DFT results

| crystal | case | method | remark | thermochemical threshold energy at 0 K [eV] |
|---|---|---|---|---|
| the gas-phase ion-pair formation e⁻ + Co(CO)2(NO) → Co(CO)2⁺ + NO⁻ + e⁻ | - | B2GP-PLYP-D3(BJ)//ωB97X-D3(BJ) | not checked against measurements | 8.21 |
| gas-phase dissociative electron attachment e⁻ + SiMe3(OH) → SiMe2(OH)⁻ + CH3 | - | CCSD(T)//ωB97X-D3(BJ) | not checked against measurements | 3.00 |
| the gas-phase dissociative electron attachment e⁻ + BCl2(dmp) → BCl2⁻ + dmp | dmp: 3-dimethylaminopropyl | ωB97M-V//ωB97X-D3(BJ) | not checked against measurements | 4.07 |
| gas-phase dissociative electron attachment e⁻ + GeEtCl3 → GeCl3⁻ + C2H5 | - | ωB97M-V//ωB97X-D3(BJ) | not checked against measurements | -0.64 |
| OH⁻ formation from gaseous CH<sub>2</sub>OH by electron-induced ion-pair dissociation, leaving CH<sub>2</sub>⁺ | parent molecule: hydroxymethyl radical | B2GP-PLYP-D3(BJ)//ωB97X-D3(BJ) | not checked against measurements | 12.99 |
| process GeH<sub>2</sub>(GeH<sub>3</sub>)(g) + e⁻ → GeH(GeH<sub>3</sub>)(g) + H⁺(g) + 2e⁻ | - | B2GP-PLYP-D3(BJ)//ωB97X-D3(BJ) | not checked against measurements | 16.04 |
| gas-phase dissociative ionization e⁻ + Y(EtCp)2 → Y(EtCp)⁺ (rearranged) + EtCp + 2 e⁻ | - | PBE0-D3(BJ)//ωB97X-D3(BJ) | not checked against measurements | 9.21 |
| gas-phase electron-impact dissociative ionization e + ReO<sub>2</sub> → ReO⁺ + O + 2e | - | CCSD(T)//ωB97X-D3(BJ) | not checked against measurements; a large triples correction; a ground state's spin is unsure | 15.20 |
| the gas-phase dissociative ionization e⁻ + MePO3H2 → CH3PO2OH + H⁺ + 2 e⁻ | parent molecule: methylphosphonic acid | ωB97M-V//ωB97X-D3(BJ) | not checked against measurements | 18.30 |
| gas-phase electron-impact dissociative ionization e + GeHF<sub>3</sub> → GeHF<sub>2</sub>⁺ + F + 2e | - | PBE0-D3(BJ)//ωB97X-D3(BJ) | not checked against measurements | 14.31 |
| gas-phase dissociative ionization e⁻ + AlMe → Al + CH3⁺ + 2 e⁻ | - | ωB97M-V//ωB97X-D3(BJ) | not checked against measurements | 12.86 |
| gas-phase ion-pair formation e⁻ + ZnEt(OtBu) → Zn(OtBu)⁻ + C2H5⁺ + e⁻ | - | r²SCAN-D4//ωB97X-D3(BJ) | not checked against measurements | 9.40 |
| gas-phase ion-pair formation e⁻ + WO2H(OiPr) → WO2H⁻ + OiPr⁺ (rearranged) + e⁻ | - | ωB97M-V//ωB97X-D3(BJ) | not checked against measurements; a ground state's spin is unsure; spin-contaminated | 8.48 |
| the gas-phase dissociative electron attachment e⁻ + BCl2(NH2) → BCl2⁻ + NH2 | - | CCSD(T)//ωB97X-D3(BJ) | not checked against measurements | 4.32 |
| the gas-phase ion-pair formation e⁻ + Zr(OH)3 → Zr(OH)2⁺ + OH⁻ + e⁻ | - | PBE0-D3(BJ)//ωB97X-D3(BJ) | not checked against measurements | 10.09 |
| the gas-phase dissociative ionization e⁻ + Mo(EtCp)(CO)2 → Mo(EtCp)(CO) + CO⁺ + 2 e⁻ | - | PBE0-D3(BJ)//ωB97X-D3(BJ) | not checked against measurements | 16.19 |
| the gas-phase dissociative ionization e⁻ + Si(NMe2)3(NEtMe) → Si(NMe2)2(NEtMe) + NMe2⁺ + 2 e⁻ | - | ωB97M-V//ωB97X-D3(BJ) | not checked against measurements; a ground state's spin is unsure; the ion is taken intact, though it has a lower isomer | 13.16 |
| gas-phase dissociative electron attachment e⁻ + MoCl4(NMe2) → MoCl3(NMe2)⁻ + Cl | - | PBE0-D3(BJ)//ωB97X-D3(BJ) | not checked against measurements | 0.26 |
| gas-phase dissociative electron attachment e⁻ + ZnMeCl → ZnMe⁻ + Cl | - | ωB97M-V//ωB97X-D3(BJ) | not checked against measurements | 3.89 |
| dipolar dissociation (DD) channel e⁻ + FeF<sub>2</sub>(CO)<sub>4</sub> → F⁻ + [FeF(CO)<sub>4</sub>]⁺ + e⁻ (gas phase) | - | ωB97M-V//ωB97X-D3(BJ) | not checked against measurements; a ground state's spin is unsure | 7.60 |
| gas-phase dissociative ionization e⁻ + AlH(OMe) → AlH + OCH3⁺ (rearranged) + 2 e⁻ | - | B2GP-PLYP-D3(BJ)//ωB97X-D3(BJ) | not checked against measurements | 10.67 |
| gas-phase electron-impact dissociative ionization e + CHClI<sub>2</sub> → CClI<sub>2</sub>⁺ + H + 2e | - | B2GP-PLYP-D3(BJ)//ωB97X-D3(BJ) | this method's mean absolute error is over its lab check's limit | 11.33 |
| gas-phase dissociative ionization e⁻ + HfF4(OMe2) → HfF4⁺ + Me2O + 2 e⁻ | - | B2GP-PLYP-D3(BJ)//ωB97X-D3(BJ) | not checked against measurements | 15.23 |
| dissociative electron attachment to gas-phase BCl(OH)<sub>2</sub> yielding B(OH)<sub>2</sub>⁻ + Cl | - | CCSD(T)//ωB97X-D3(BJ) | not checked against measurements | 4.63 |
| the gas-phase dissociative ionization e⁻ + CuF(vtms) → Cu(vtms)⁺ (rearranged) + F + 2 e⁻ | vtms: vinyltrimethylsilane | r²SCAN-D4//ωB97X-D3(BJ) | not checked against measurements | 11.44 |
| gas-phase dissociative electron attachment e⁻ + Sn(OH)(Me-amd) → Sn(OH)⁻ + Me-amd | Me-amd: N,N'-dimethylacetamidinato | r²SCAN-D4//ωB97X-D3(BJ) | not checked against measurements | 2.39 |
| gas-phase electron-impact dissociative ionization e + AsF<sub>2</sub>Br → AsFBr⁺ + F + 2e | - | PBE0-D3(BJ)//ωB97X-D3(BJ) | not checked against measurements | 13.27 |
| gas-phase ion-pair formation e⁻ + BiPh2 → BiPh⁺ + Ph⁻ + e⁻ | - | r²SCAN-D4//ωB97X-D3(BJ) | not checked against measurements | 8.48 |
| the gas-phase dissociative ionization e⁻ + LaFCl2 → LaCl2 + F⁺ + 2 e⁻ | - | PBE0-D3(BJ)//ωB97X-D3(BJ) | not checked against measurements | 24.05 |
| the gas-phase dissociative electron attachment e⁻ + Mo(NtBu)(NH2) → Mo(NtBu)⁻ + NH2 | - | ωB97M-V//ωB97X-D3(BJ) | not checked against measurements | 3.18 |
| the gas-phase dissociative ionization e⁻ + RhCp(CO)(CNMe) → Rh(CO)(CNMe)⁺ + Cp + 2 e⁻ | CNMe: methyl isocyanide | ωB97M-V//ωB97X-D3(BJ) | not checked against measurements; a ground state's spin is unsure | 10.22 |
| process e⁻ + GaF(OH) → GaF + OH⁻ (dissociative attachment, gas phase) | - | r²SCAN-D4//ωB97X-D3(BJ) | not checked against measurements | 0.42 |